Crystal	Symmetry	Case	Functional	Remark	¹³⁹La Fermi contact hyperfine coupling [MHz]	b(¹³⁹La) (A∥ = a_iso + 2b) [MHz]
hexagonal lanthana	P-3m1, no. 164	Zn_La defect, charge 0, spin 1/2, about Cs symmetry, nucleus: La with 7 O at 2.34 to 2.80 Å, 2.8 Å from the atom with the most spin, mean of 2 alike	PBEsol on HSE06 geometries	a lower, rearranged state exists; the isotropic part lacks core polarization	-7.06	-0.60